Computed values

According to BLYP+D3, neutral interstitial Sb in Sb₄Se₃ in R-3m (28-atom host supercell, Sb-rich regime) (remark: doubtful: it includes the strain energy of another functional's geometry) has a defect formation energy of 3.49 eV.
At the DFT (LDA) level, a neutral Au vacancy in RbK₃Au₂Sb₂ in Pm (32-atom simulation cell, with respect to the elemental phases) (remark: doubtful: it includes the strain energy of another functional's geometry) shows a defect formation energy of 1.21 eV.
According to DFT (r2SCAN), a neutral Gd vacancy (6-fold site) in GdCo₃Ga₂ in P6/mmm (36-atom simulation cell, with respect to the elemental phases) (remark: doubtful) has a defect formation energy of 2.44 eV.
According to DFT-PBEsol, a neutral Rh-on-Ga antisite (12-fold site) in Rh2Ga5 in P-1 (28-atom cell, Ga-rich) has a defect formation energy of 2.16 eV.
According to r2SCAN+SOC, a neutral As-on-In antisite (site 1 of 4) in In8As7Sb in R3 (32-atom cell, from the pure elements) (remark: doubtful: it includes the strain energy of another functional's geometry) has a defect formation energy of 1.30 eV.
At the BEEF-vdW level, a neutral Ir vacancy (site 3 of 4) in Sc2ZrIr9 in P4/mmm (24-atom cell, from the pure elements) (remark: doubtful: it includes the strain energy of another functional's geometry) shows a defect formation energy of 2.22 eV.
According to WC, a neutral Cu-on-La antisite in SrLaCuTe₃ in P-1 (36-atom simulation cell, with respect to the elemental phases) (remark: doubtful: it includes the strain energy of another functional's geometry) has a defect formation energy of 5.78 eV.
At the DFT (LDA) level, a neutral Ga-on-Al antisite (site 1 of 2) in In₃GaAl₂As₆ in Cm (36-atom simulation cell, with respect to the elemental phases) (remark: doubtful: it includes the strain energy of another functional's geometry) shows a defect formation energy of 0.37 eV.
At the hybrid DFT (HSE06) level, a neutral S-on-Pb antisite (next to 5 S and 1 Se) in Pb₇S₆Se in R-3 (28-atom simulation cell, with respect to the elemental phases) (remark: doubtful) shows a defect formation energy of 2.43 eV.
According to r2SCAN+D4, a neutral P vacancy (site 1 of 2) in Ga2PAs in Pmc21 (32-atom cell, from the pure elements) (remark: doubtful: it includes the strain energy of another functional's geometry) has a defect formation energy of 3.68 eV.
According to hybrid DFT (HSE06), a neutral Ni-on-Ir antisite (8-fold site) in Ir₂PtNiAl₄ in P4mm (32-atom simulation cell, with respect to the elemental phases) (remark: doubtful: it includes the strain energy of another functional's geometry) has a defect formation energy of 1.07 eV.
According to hybrid DFT (HSE06), a neutral Sr vacancy in SrTiPt₂Al in I-4m2 (25-atom simulation cell, with respect to the elemental phases) (remark: doubtful: it includes the strain energy of another functional's geometry) has a defect formation energy of 3.22 eV.